First-principles data

[r2SCAN] an O vacancy near the interface of amorphous HfO2 on amorphous InGa3Zn2O8, 0.7 Å into the amorphous InGa3Zn2O8 from interface 2, total charge +1, reaction: H in the O vacancy → the vacancy + H on a nearby anion (remark: one path at one site in one model; may include a change elsewhere in the stack; the products have a lower arrangement; not checked against measurements): reverse reaction barrier = 0.19 eV, total-energy change from initial to final state = 0.89 eV
[HISS] a Si dangling bond (backed by two C and one N) near the interface of nitrided SiO2 on 4H-SiC(11-20), 0.6 Å into the 4H-SiC from interface 1, total charge 0, reaction: Si-H + H′2 → Si-H′ + HH′ (remark: one path at one site in one model; an end point may not be fully relaxed; the same calculation in HSE06 missed its lab check): reverse reaction barrier = 2.00 eV
[r2SCAN+rVV10] hydroxylated α-Al2O3(0001), with 15.3 bridging OH per nm², reaction O-H* + BCl3 → O-BCl2* + HCl (first ligand exchange), 1.37 nm² cell (remark: this method missed its lab check on barriers; other bonds change too): Ea,rev (from adsorbed products) = 0.26 eV, Ea,overall incl. desorption (largest energy increase from any state to a later one) = 0.77 eV
[rev-vdW-DF2//r2SCAN+rVV10] InGaZnO4 (amorphous, clean surface), etch step COF2(g) → COF (on 1 Ga and 1 O) + F (on 2 Zn) (COF2 breaking its C-F bond), supercell cross-section 1.16 nm² (remark: not checked against measurements; a higher saddle may lie on the way; one patch of a glass that a learned potential made; the path starts from an adduct; the saddle covers only a later part of the step; the saddle covers only part of the step): reverse barrier height = 0.77 eV
[r2SCAN] an O vacancy near the interface of amorphous HfO2 on amorphous In2O3, 2.4 Å into the amorphous In2O3 from interface 1, total charge +2, reaction: H in the O vacancy + H on a nearby anion → the vacancy + H2 (remark: one path at one site in one model; may include a change elsewhere in the stack; not checked against measurements): reverse reaction barrier = 0.19 eV
[HISS] oxygen vacancy near the a-Al2O3/a-InGaZnO4 interface, 0.4 Å into the amorphous Al2O3 from interface 2, total charge 0, reaction: the O vacancy + H2 → 2 H on its cations (remark: one path at one site in one model; the H2 is bound to the site; not checked against measurements): reverse reaction barrier = 1.06 eV
[RPBE//r2SCAN+rVV10] otherwise H-covered Si(001)-2×1, reaction BH2* + H* → BH* + H2(g) (elimination from an adsorbed fragment; the group's H leaves with the other site's H) at neighbouring atoms of two dimers in one row (Ge-BH2 and Ge-H), 2.36 nm² cell (remark: not checked against measurements; a lower path may exist; other bonds change too; the path's product lies well above the lowest; the surface rearranged as it relaxed): Ea,rev (from adsorbed products) = 0.94 eV
[r2SCAN+rVV10] amorphous HfO2 with 6.7 F/nm², etch step *HfF4 + HF(g) → *HfF4-F + H (on 1 O) (HF splitting its H-F bond), seven-coordinate hafnium site, initial bond distances 1.96, 2.03, 2.03 Å to oxygen and 2.16, 2.18, 2.25, 2.43 Å to fluorine, 1.19 nm² cell (remark: not checked against measurements; a barrierless path may exist; a higher saddle may lie on the way; one patch of a glass that a learned potential made; one site of one small amorphous model; other bonds change too; the product isn't quite the equation's; the saddle covers only a later part of the step; the saddle covers only part of the step; the surface is metastable, as it has a lower form): activation energy of the reverse reaction = 0.15 eV
[HSE06-D3(BJ)//r2SCAN+rVV10] OH-terminated SiO2(101) (α-cristobalite, single silanols, 4.9 OH nm⁻²), etch step (*O)SnF3 + HF(g) + H2O(g) → *OH + H2O(g) + SnF4(g) (HF breaking the last Sn-O back bond, with H2O as the proton's relay; once the site has reacted with 2 HF; Sn in place of the reacting Si atom; the site also has a dative bond to *OH), supercell cross-section 1.63 nm² (remark: r2SCAN+rVV10 missed its lab check on barriers; a barrierless path may exist; a higher saddle may lie on the way; other bonds change too; the saddle covers only a later part of the step; the saddle covers only part of the step): Ea,rev (from adsorbed products) = 0.59 eV
[RPBE] regular Si-O bond near the interface of SiO2 on Si(001), 0.7 Å into the amorphous SiO2 from interface 1, total charge 0, reaction: among the atoms of Si-O + H2O, a step that breaks O-H and forms Si-O and O-H (remark: one path at one site in one model; a more direct path may be much lower; not checked against measurements): reverse reaction barrier = 0.43 eV
[HSE06] SiO2 on strained Si0.75Ge0.25(001), lattice-matched in-plane to Si, Si dangling bond (backed by two Si and one Ge, a model of the Pb1 centre) near the interface, 1.0 Å into the Si0.75Ge0.25 from interface 1, total charge +1, reaction: Si-H + H on an anion → bare Si + H2 (remark: one path at one site in one model; the H2 is bound to the site; this method missed its lab check): reverse reaction barrier = 0.12 eV
[r2SCAN+rVV10] unsaturated bond on a Si atom bonded to three other Si atoms, close to the interface of HfSiO4 on Si(001), 0.6 Å into the Si from interface 1, the upper (001) face of Si against HfSiO4, total charge 0, reaction: Si• + H2O → Si-OH + H (remark: one path at one site in one model; the released atom ends up bonded, not free; an end point may not be fully relaxed; more than one step, with one saddle converged; the path dips below its end; the products have a lower arrangement; not checked against measurements): reverse reaction barrier = 0.59 eV